DFT results

r²SCAN+rVV10 run on periodic (001) heterostructure of alternating SrTiO₃ and CaTiO₃ perovskite layers, 3 and 1 cation planes in turn, stress-free, space group Pmc21 (remark: not checked against measurements) finished: effective coordination number (ECoN) of Ca = 8.6, maximum displacement of calcium atoms from their ideal sites = 0.26 angstrom, average bond length d_av of Ti = 1.947 angstrom, minimum bond length around Ti = 1.869 angstrom, effective coordination number (ECoN) of Ti = 5.8, maximum displacement of titanium atoms from their ideal sites = 0.14 angstrom